Compound & Space group & Case & Functional & Remark & Result \\
\hline
FeCo2Ni & C2/m & +1.5% uniaxial strain along [010] & DFT-PBE & - & DOS within ~0.2 eV of E_F 1.071 states/eV per atom; mean Fermi speed 2.660 10⁵ m/s; spin polarization P close to the Fermi level -70.39 %; largest on-site spin moment 2.628 μ_B; strain energy per atom 1.500 meV per atom; uniaxial tensile stress (negative in compression) 2.675 GPa \\
AlAgCu & Imma & - & DFT-PBEsol & - & DOS within ~0.2 eV of E_F 0.257 states/eV per atom \\
Cu4Al3 & C2/m & -2% biaxial strain in the (001) plane & DFT-r2SCAN & - & DOS within ~0.2 eV of E_F 0.227 states/eV per atom; strain energy per atom 5.858 meV per atom; direction-averaged in-plane stress σ_ip (positive for tension) -4.173 GPa \\
LiScFe2O4 & P4/mmm & at 8 GPa & DFT-PBE & - & DOS within ~0.2 eV of E_F 0.443 states/eV per atom; spin polarization P close to the Fermi level -58.46 %; largest on-site spin moment 2.423 μ_B \\
FeNiB2 & Amm2 & +2% uniaxial strain along [010] & DFT-r2SCAN & - & DOS within ~0.2 eV of E_F 0.262 states/eV per atom; mean Fermi speed 4.572 10⁵ m/s; spin polarization P close to the Fermi level 16.54 %; largest on-site spin moment 1.509 μ_B \\
MnFe & Pm-3m & -1.5% uniaxial strain along [111] & DFT-PBEsol & - & DOS within ~0.2 eV of E_F 1.135 states/eV per atom; mean Fermi speed 3.093 10⁵ m/s; spin polarization P close to the Fermi level 51.83 %; largest on-site spin moment 1.604 μ_B; strain energy per atom 3.237 meV per atom; uniaxial tensile stress (negative in compression) -6.564 GPa \\
Ta3W3N4 & P4mm & -1% uniaxial strain along [110] & SCAN & - & DOS within ~0.2 eV of E_F 0.257 states/eV per atom \\
Co3Cu3Sn2 & Pmm2 & +2.4% uniaxial strain along [100], other dimensions held & DFT-PBEsol & - & DOS within ~0.2 eV of E_F 0.986 states/eV per atom; spin polarization P close to the Fermi level -49.93 %; largest on-site spin moment 1.092 μ_B; strain energy per atom 5.563 meV per atom; uniaxial tensile stress (negative in compression) 5.505 GPa \\
ScP2S4I & P4/mmm & at 6 GPa & DFT-r2SCAN & - & DOS within ~0.2 eV of E_F 0.234 states/eV per atom \\
VO2 & - & sheet, on the lattice of NbO2 & DFT-PBEsol & - & DOS within ~0.2 eV of E_F 0.483 states/eV per atom; spin polarization P close to the Fermi level -52.96 %; largest on-site spin moment 0.585 μ_B \\
NiCo5Pd2 & P3m1 & +1.5% biaxial strain in the (0001) plane & DFT-r2SCAN & - & DOS within ~0.2 eV of E_F 0.808 states/eV per atom; spin polarization P close to the Fermi level -64.11 %; largest on-site spin moment 2.036 μ_B \\
TaN & P63/mmc & on the lattice of MoN & DFT-r2SCAN & - & DOS within ~0.2 eV of E_F 0.256 states/eV per atom \\
TiSSe & - & sheet & WC & - & DOS within ~0.2 eV of E_F 0.266 states/eV per atom \\
TaV2MoS6 & R3 & - & MS2 & not the ground state; doubtful & DOS within ~0.2 eV of E_F 0.436 states/eV per atom; spin polarization P close to the Fermi level 65.05 %; largest on-site spin moment 1.784 μ_B \\
Sn5Ge4Pb & R3m & - & DFT-PBE & - & DOS within ~0.2 eV of E_F 0.144 states/eV per atom \\
IrCu & P-6m2 & - & DFT-PBE & - & DOS within ~0.2 eV of E_F 1.173 states/eV per atom; mean Fermi speed 3.010 10⁵ m/s; G_VRH 87.57 GPa; VRH Young's modulus 233.5 GPa; single-crystal elastic constant C11 424.8 GPa; single-crystal elastic constant C12 191.9 GPa \\
TaReS4 & P-6m2 & at 6 GPa & optB88-vdW & - & DOS within ~0.2 eV of E_F 0.730 states/eV per atom \\
Ru2FeNi & C2/m & +1.2% biaxial strain in the (001) plane & DFT-PBEsol & - & DOS within ~0.2 eV of E_F 1.205 states/eV per atom; mean Fermi speed 3.420 10⁵ m/s; spin polarization P close to the Fermi level -7.44 %; largest on-site spin moment 2.110 μ_B; strain energy per atom 4.291 meV per atom; direction-averaged in-plane stress σ_ip (positive for tension) 4.795 GPa \\
Mg2MoC2F & P-6m2 & - & DFT-PBEsol & - & DOS within ~0.2 eV of E_F 0.551 states/eV per atom \\
LaPdCdCu & F-43m & - & DFT-PBEsol & - & DOS within ~0.2 eV of E_F 0.534 states/eV per atom; mean Fermi speed 5.546 10⁵ m/s \\
BiTaS2Se2 & Cm & +3% uniaxial strain along [010] & DFT-PBE & - & DOS within ~0.2 eV of E_F 0.256 states/eV per atom \\
Pt3NiGeSi3 & Pm & at 16 GPa & WC & - & DOS within ~0.2 eV of E_F 0.244 states/eV per atom \\
AlB3N2As2 & Pmm2 & - & DFT (LDA) & - & DOS within ~0.2 eV of E_F 0.239 states/eV per atom \\
Ti3V2N5 & R-3m & - & DFT-PBEsol & doubtful & DOS within ~0.2 eV of E_F 0.495 states/eV per atom \\